{"compound": "ordered Mg₀.₅Cd₀.₅S", "space_group": "P4̄m2", "method": "HSE", "theoretical energy band gap [eV]": 3.0}
{"compound": "Nb₅Cr", "space_group": "P4/mmm", "method": "DFT-LDA", "electronic density of states near the Fermi level (within about 0.2 eV) [states/eV per atom]": 1.328}
{"compound": "ScInZnSe₃", "space_group": "Cmcm", "system": "biaxially strained by -1% in the (010) plane", "method": "GGA-PBEsol", "remark": "without LO-TO splitting", "highest phonon wavenumber at q = 0 (without LO–TO splitting) [cm-1]": 265}
{"compound": "LiVTe2", "space_group": "P63/mmc", "method": "DFT-LDA", "cell volume per atom [Å^3/atom]": 20}
{"compound": "ZrNb4", "space_group": "C2/m", "method": "HSEsol", "electronic density of states near the Fermi level (within about 0.2 eV) [states/eV per atom]": 1.202}
{"compound": "ordered In₀.₄Al₀.₆P", "space_group": "I4̄m2", "method": "PET-OMAD-S (machine-learned potential)", "G_H [GPa]": 35.36, "E_Hill [GPa]": 91.74, "elastic modulus C11 [GPa]": 132.5, "elastic modulus C12 [GPa]": 35.72, "elastic modulus C13 [GPa]": 59.16, "elastic modulus C33 [GPa]": 105.8}
{"compound": "BaNi₂Si₂N", "space_group": "I4/mmm", "method": "GGA-PBEsol", "remark": "without LO-TO splitting", "highest phonon wavenumber at q = 0 (without LO–TO splitting) [cm-1]": 908}
{"compound": "Mo3Rh2Co", "space_group": "P-6m2", "system": "at 2 GPa", "method": "r²SCAN", "a [Å]": 2.724, "unit-cell parameter c [Å]": 13.06, "ρ [g/cm^3]": 10.94, "average nearest-neighbour interatomic distance [Å]": 2.666, "minimum first-shell coordination distance d_min of Rh [Å]": 2.721, "longest Rh–X distance (X = first-shell neighbor) [Å]": 2.724}
{"compound": "AgAl2S3I", "space_group": "Cm", "method": "DFT-LDA", "remark": "doubtful", "hole effective mass (harmonic mean over directions) [m0]": 0.953}
{"compound": "TaNiCuAl", "space_group": "F-43m", "method": "EAM (force field)", "speed of sound (longitudinal, polycrystalline) [km/s]": 3.849, "transverse wave speed c_T in a polycrystalline solid [km/s]": 1.487, "Debye characteristic temperature from elastic data [K]": 208.5}
{"compound": "HfZr₃Ti₂N₆", "space_group": "P3̄m1", "method": "PBEsol+DMFT", "largest screened d-shell local moment in the paramagnetic phase [Bohr magnetons]": 0.107, "largest instantaneous d-shell magnetic moment [Bohr magnetons]": 1.411, "effective mass enhancement": 1.084}
{"compound": "TaTi₃Mo₄", "space_group": "Pmmm", "method": "GGA-PBEsol", "electronic density of states near the Fermi level (within about 0.2 eV) [states/eV per atom]": 1.449, "G_H [GPa]": 35.71, "E_Hill [GPa]": 101.1, "Poisson's ratio from the Hill-averaged bulk and shear moduli": 0.415, "speed of sound (longitudinal, polycrystalline) [km/s]": 5.106, "transverse wave speed c_T in a polycrystalline solid [km/s]": 1.945}
{"compound": "Zr₂SnS₂Se₄", "space_group": "P3m1", "system": "+2.4% strain along [112̄0], no Poisson relaxation", "method": "r2SCAN+rVV10", "theoretical smallest direct gap [eV]": 1.097}
{"compound": "MoPtAl₂", "space_group": "P4/mmm", "method": "GGA-PBEsol", "theoretical energy band gap [eV]": 0.0}
{"compound": "Cd2Hg2SSe2Te", "space_group": "Amm2", "method": "TM", "remark": "doubtful: it includes the strain energy of another functional's geometry", "formation enthalpy [eV atom⁻¹]": -0.3}
{"compound": "Sr₃V₂O₈ (strontium orthovanadate)", "space_group": "R3̄m", "method": "r2SCAN+D3(BJ)-ATM", "remark": "without LO-TO splitting", "highest phonon wavenumber at q = 0 (without LO–TO splitting) [cm-1]": 904}